{"formula": "amorphous InGaZnO4 (cooled at 3 K/ps)", "case": "O atom (bonded to 2 In and 2 Ga; 3.37 Å from the defect) at interstitial H (charge +1; as a hydroxyl; nearest metals Ga at 2.5 Å, Zn at 2.7 Å, Zn at 2.7 Å, In at 2.8 Å and Zn at 2.8 Å)", "xc": "LAK on r2SCAN geometries", "remark": "such values missed their lab check; a learned potential made the glass", "¹⁷O QCC (C_Q) [MHz]": -1.84}